model 2 of the a-SiO2/a-InGaZnO4 interface with a nearby O vacancy and added N (2.3 Å into the amorphous InGaZnO4 from interface 1) was studied in HISS (remark: one site in one model; a metastable level in HSE06; the glass itself may hold the carrier; a nearby site is lower; a lower state of another sort isn't counted; includes a wider rearrangement of the stack; an unsure charge correction; the same calculation in HSE06 missed its lab check), where its +4/+3 trap level above the valence band edge of amorphous InGaZnO4 equals 2.80 eV.

ZrCp(NMe2)3 adsorbed on Si(100)-(2×1), with one F on each dimer atom (coverage 0.85 per nm², reacted: split into ZrC9H17N2F (with F from the surface, on F) and C2H6N (on Si), 1 Zr-N bond opened) was studied in rev-vdW-DF2//r2SCAN+rVV10 (remark: not checked against measurements; other products may be lower), where its energy change on reactive adsorption of the gas-phase molecule (negative if exothermic) equals -1.67 eV.

The K_{i}-Ge_{Si} complex in alpha-quartz silica (#154) (charge 0, spin 1/2, about C1 symmetry, nucleus: O with 2 Si at 1.60 to 1.63 Å, 4.32 Å from the atom with the most spin) was studied in r2SCAN on HSE06 geometries (remark: this charge is never the stable one), where its eQV_zz/h at the ¹⁷O nucleus equals -4.72 MHz and its net spin within the atom's Voronoi cell equals 0.011 electrons.

gaseous Cu(nacnac)(N2) (name: (N,N'-dimethyl-2,4-pentanediiminato)(dinitrogen)copper) was studied in G0W0@ωB97X-D3(BJ)//ωB97X-D3(BJ) (remark: not checked against measurements), where its binding energy of occupied level 31, counted from the highest, with levels of like energy grouped equals 35.1 eV.

the surface step Pt(CH2CHCH2)2* + O* → Pt(CH2CHCH2)(CH2CCH2)* + OH* on the (111) face of platinum was studied in r2SCAN+rVV10//rev-vdW-DF2 (remark: this method puts whole depositions too far uphill), where its ΔE_rxn (species adsorbed separately) equals 0.04 eV.

Within DFT (r2SCAN), a Ga atom (bonded to 4 O at 1.81 to 1.92 Å) in amorphous In-Ga-Zn oxide (In:Ga:Zn = 2:1:2) (defect-free, quenched sample 5) (remark: such values missed their lab check; a learned potential made the glass; the sign means little, as η is near 1) is found to have a ⁷¹Ga NMR quadrupolar coupling parameter C_Q of 19.0 MHz and an asymmetry parameter η of the electric field gradient tensor of 0.90.

Within DFT (r2SCAN), B bound to the Ti vacancy in dititanium nitride (Ti2N) (#136) (B next to 1 N) is found to have a minimum B-N distance of 1.54 Å and an off-centre distance of boron from the closest ideal titanium site (vacated) of 1.31 Å.

a single Si vacancy in the near-interface region of Al2O3 on (001)-oriented Si (8.6 Å into the Si from interface 2, the lower (001) face of Si against Al2O3, at a site bonded to 4 Si) was studied in HISS (remark: one site in one model; a nearby site is lower; a lower state of another sort isn't counted; a broken-symmetry spin state; the same calculation in HSE06 missed its lab check), where its effective correlation energy U for defect charge q = +1 equals 0.40 eV.

The band of the Mo-N stretch of N bonded to Mo and Si (mixed with the Si-N stretch of N bonded to Mo and Si; twist of NH2 bonded to two Si; one mode per cell) at the reacting site before the step N-MoCl4* + NH3 → N-MoCl3(NH2)* + HCl (earlier: MoCl5 binds at N-H and loses Cl as HCl; one surface proton had also moved) on β-Si3N4(0001) with 6.0 NH2/nm² and 6.0 NH/nm² (1.5 nm² cell) was studied in DFT (PBEsol) (remark: not checked against measurements), where its IR band intensity per simulation cell (electric field along the surface normal) equals 130 km/mol.

formation of cyclo[C(CHC)CH(O)CHCHCH]* and H* from cyclo[C(CHCH)CH(O)CHCHCH]* on the Rh(100) facet was studied in optB88-vdW//rev-vdW-DF2 (remark: the same calculation in rev-vdW-DF2 missed its lab check), where its activation energy (Ea) relative to the adsorbed reactant state equals 0.70 eV.

Within r2SCAN ΔSCF on r2SCAN+rVV10 geometries, a surface Ti atom (bonded to 5 N, and to N of the adsorbate; level with the adsorbate-free surface's top heavy atom; one of 3 alike) beside intact adsorbed Hf(NEtMe)4 on clean TiN(100) (coverage 0.56 per nm²) (remark: its lab check passed, but had no case like this; its calibration, in a metal, may not carry over) is found to have a Ti 2p3/2 core-level binding energy (CLBE, Fermi-level reference, aligned to one measured peak) of 454.89 eV.

The Ge_{Al}-Ge_{Al} complex in sapphire (alumina) (in its lowest form at each charge) was studied in hybrid DFT (HSE06) (remark: the pair may not be bound; not checked against measurements), where its defect relaxation volume in charge state -2 at EF = E_VBM equals 24.9 Å^3, its V_rel (q = -2, EF = CBM) equals 8.5 Å^3, its dE_f/dε_∥ ((001) biaxial strain, tension positive, charge state -2, EF = E_VBM) equals -979 meV/%, its strain sensitivity of the defect formation energy under [100] uniaxial tensile stress, signed minimum over orientations (q = -2, Fermi level at VBM) equals -371 meV/% and its max ∂E_form/∂ε for [100] uniaxial stress, tension positive, maximum taken over orientations, charge state q = -2, εF = VBM equals -328 meV/%.

The V_{O}-Ga_{Hf} complex in ordered Hf0.5Zr0.5O2 (#7) (on the O site with 2 Hf + 1 Zr neighbours at a mean 2.11 Å, net spin 1 μB at charge 0 and 0 μB at charge -1) was studied in HISS (remark: one charge is never the lowest (negative U); the host also self-traps holes; such values missed their lab check), where its vertical emission energy for radiative hole capture at charge state -1 equals 2.14 eV and its E_abs for hole photoemission to the valence band from q = 0 (vertical) equals 5.69 eV.

The reaction Al(HCOO)* + F* + HCOOH(g) → Al(HCOO)2* + HF(g) at a top Al atom (originally bonded to 6 F) on α-AlF3(01-12) at its sixfold site (1.92 nm² cell) was studied in ωB97M-V//r2SCAN+rVV10 (remark: not checked against measurements; a state may be metastable), where its ΔE_rxn for the ligand-uptake step equals -0.25 eV.

the reaction MoO2Cl2* → MoO2Cl* + Cl* on Si-terminated tetragonal MoSi2(112) precovered with 6.5 CH3 per nm² (1.24 nm² cell) was studied in harmonic transition-state theory on optB88-vdW//rev-vdW-DF2 (remark: the same calculation in rev-vdW-DF2 missed its lab check on clean surfaces' barriers; the layer has a lower arrangement that the search missed; the surface itself rearranges; the layer rearranges into a higher form than its reference, and a lower one may exist; may include a further rebuilding of the surface; may be too fast, as any rise to the separated fragments isn't counted), where its decadic logarithm of the reactive sticking coefficient at 300 °C in the absence of blocking by the layer equals 0.0.

Within HSE06//r2SCAN+rVV10, the reaction HCl(g) → Cl(surface) + 1/2 H2(g) on initially bare 4H-SiC(11-20), after adsorbing 18.6 Cl per nm² (1.07 nm² cell) (remark: r2SCAN+rVV10 missed its lab check on metals; a rebuilt layer, which a real surface needn't reach) is found to have a coverage-averaged reaction energy, 0 → this coverage of -0.35 eV.

the reaction Ru(hfac)2(CO)2* + O* → Ru(CF3C(O)CC(CF3)O)(hfac)(CO)2* + OH* on Ru(0001) precovered with 5.0 O per nm² (1.59 nm² cell, hfac: hexafluoroacetylacetonate) was studied in rev-vdW-DF2 (remark: this method missed its lab check on clean surfaces' barriers), where its activation energy Ea (reference: reactants adsorbed separately) equals 1.98 eV.

Within LAK on r2SCAN geometries, an O atom (bonded to 4 In; 3.04 Å from the defect) (the lower in coupling of 2 such) at an O vacancy holding one H (charge +1; as H on metal; the missing O was bonded to 4 In; nearest metals In at 2.0 Å, In at 2.4 Å, In at 2.5 Å, In at 2.6 Å and In at 3.4 Å) in amorphous In2O3 (remark: such values missed their lab check; a learned potential made the glass) is found to have a ¹⁷O C_Q of 1.04 MHz.

Sn interstitial in a-Ru50Zr50 (relaxed from the largest voids, mean over sites) was studied in DFT (r2SCAN) (remark: a learned potential made the glass), where its Bader effective charge of Sn at its stable site, positive for electron loss equals -0.57 e, its volume of the Bader basin of Sn at its resting site equals 22.8 Å^3, its μ(Sn) at the equilibrium site equals 0 μB and its dNN of Sn at its relaxed site equals 2.71 Å.

The F_{N}-Cd_{Ga} complex in gallium nitride (GaN) (charge 0, spin 1/2, about C1 symmetry, nucleus: N with 4 Ga at 1.95 to 1.96 Å, 1.96 Å from the atom with the most spin) was studied in r2SCAN on HSE06 geometries (remark: this charge is never the stable one; in a test radical the isotropic part was over 25% off the all-electron value), where its ¹⁴N isotropic hyperfine coupling constant equals 13.2 MHz and its ¹⁴N anisotropic hyperfine constant b (A∥ = a + 2b) equals 1.49 MHz.

A Si atom (bonded to 1 H at 1.46 Å and 3 C at 1.87 to 1.92 Å; bonded to the added H; 0.8 Å into the 4H-SiC from the interface at the Si face (0001) of 4H-SiC) at an O vacancy with added 2 H (charge 0; 1.0 Å into the amorphous SiO2 from the interface at the Si face (0001) of 4H-SiC) in a stack of SiO2 on the basal planes of 4H-SiC was studied in PBEsol ΔSCF on HSE06 geometries (remark: atoms' shifts narrowly missed their lab check; one small model of the interface; the frozen core made Si's shifts 12% too large in test molecules), where its change in the same atom's Si 2p binding energy on introducing the defect equals -0.78 eV, its initial-state component of the Si 2p CLS vs. the same atom in the defect-free cell equals -0.61 eV and its core-hole screening contribution to the Si 2p shift with respect to the same atom in the absence of the defect equals -0.17 eV.

the gas-phase reaction RuF5 + HCl → RuClF4 + HF was studied in PBE0-D3(BJ)//ωB97X-D3(BJ) (remark: the same calculation in ωB97M-V missed its lab check on transition metals' reaction enthalpies), where its heat of reaction ΔH at 298 K equals -65.3 kJ/mol.

Within ωB97M-V//ωB97X-D3(BJ), the gas-phase dissociation ScCl2(NHtBu)⁻ → ScCl(NHtBu)⁻ (rearranged) + Cl (remark: not checked against measurements) is found to have an energy change on dissociation at 0 K of 5.48 eV.

Within DFT (r2SCAN), Ti_{Al} in aluminum nitride (AlN) (net spin 1 μB at charge 0 and 2 μB at charge -1) is found to have a ΔQ (0/-1) of 1.19 amu^½ Å and a largest atom displacement on changing charge state, 0/-1 of 0.12 Å.

Within HSE06//r2SCAN+rVV10, the removal of one surface atom as CBr2(g) on diamond(100)-(2×1), with one H on each dimer atom, after replacing 4.0 H per nm² by Br (1.01 nm² cell) (remark: not checked against measurements; an upper bound) is found to have a removal energy at the easiest site found, with any ligands taken from the surface of 9.63 eV.

Within RPBE//rev-vdW-DF2, CH2CCH2 adsorbed on Ir(111) already carrying 6.2 CH3C adsorbates per square nanometre (1.61 nm² cell) (remark: the same calculation in rev-vdW-DF2 missed its lab check on clean surfaces; the clean surface's cell may differ in width) is found to have a change in adsorption energy relative to the clean surface (positive = weaker binding) of 1.40 eV.

gaseous BMe3(SMe2)⁺ (doublet, cation of: (dimethyl sulfide)trimethylboron) was studied in ωB97X-D3(BJ), where its charge on the B atom from Hirshfeld population analysis (HPA) equals 0.12 e, its lowest sum of Hirshfeld atomic charges over one CH3 ligand equals 0.00 e, its most positive net charge on a single CH3 ligand from Hirshfeld population analysis equals 0.26 e, its Hirshfeld fragment charge of the dimethyl sulphide ligand equals 0.61 e, its net Hirshfeld spin population at the B site equals 0.15 and its lowest Hirshfeld spin population among the CH3 ligands equals 0.07.

Within PBE0-D3(BJ) on r2SCAN+rVV10 geometries, one Xe atom in GeS2 glass (at one cell's lowest site, centred 3.11 Å from the nearest atom of the undisturbed glass, closest contact Xe to Ge 3.43 Å) (remark: not checked against measurements; a learned potential made the glass) is found to have a solution energy (relative to the free gas, negative if bound) of -0.18 eV.

Within rev-vdW-DF2, SiH2I adsorbed on an IrSi(011) slab (axes b < a < c), Si-terminated and precovered with 8.9 Cl per nm² (1.57 nm² cell) (remark: this method missed its lab check on clean surfaces) is found to have a ΔE_form with SiH4, HI and H2 gases as the energy reference of -2.21 eV.

Within DFT (r2SCAN), a Zn atom (bonded to 4 O; to 5 O without the defect; 3.82 Å from the defect) at an O vacancy (charge 0; the missing O was bonded to 4 Zn; nearest metals Zn at 1.2 Å, Zn at 1.5 Å, Zn at 2.6 Å, Zn at 3.0 Å and Zn at 3.0 Å) in amorphous In-Zn oxide (In:Zn = 1:3) (remark: such values missed their lab check; a learned potential made the glass; it may ionize in a larger cell; includes a lasting rearrangement of the glass) is found to have a ⁶⁷Zn NQCC (C_Q) of -22.7 MHz and an asymmetry parameter η of the electric field gradient tensor of 0.22.

gaseous Sc(OAc)3⁻ (doublet, anion of: tris(acetato)scandium) was studied in ωB97X-D3(BJ) (remark: the ion is at best metastable), where its length of the shortest bond between central Sc and ligand O equals 1.978 Å, its longest center-to-ligand Sc–O distance equals 2.287 Å, its minimum bond angle θ(O–Sc–O) equals 59 degrees and its maximum bond angle θ(O-Sc-O) equals 161 degrees.

Within G0W0@ωB97X-D3(BJ)//ωB97X-D3(BJ), gaseous Zr(NEtMe)3 (name: tris(ethylmethylamido)zirconium) (remark: not checked against measurements) is found to have a binding energy of occupied level 7, counted from the highest, with levels of like energy grouped of 13.2 eV, a binding energy of occupied level 8, counted from the highest, with levels of like energy grouped of 14.3 eV, a binding energy of occupied level 9, counted from the highest, with levels of like energy grouped of 14.8 eV, a binding energy of occupied level 10, counted from the highest, with levels of like energy grouped of 15.3 eV, a binding energy of occupied level 11, counted from the highest, with levels of like energy grouped of 15.7 eV and a binding energy of occupied level 12, counted from the highest, with levels of like energy grouped of 15.9 eV.